HSE gives substitutional Pt on the Al site in wurtzite aluminum nitride (charge +2, spin 1/2, about Cs symmetry, nucleus: Al with 4 N at 1.86 to 1.95 Å, 3.23 Å from the atom with the most spin, mean of 2 alike) (remark: the isotropic part lacks core polarization) a ²⁷Al principal hyperfine constant A_ii (smallest in magnitude) of 11.3 MHz, an intermediate-magnitude principal value of the ²⁷Al hyperfine tensor of 11.6 MHz and a largest-magnitude principal component of A(²⁷Al) of 16.1 MHz.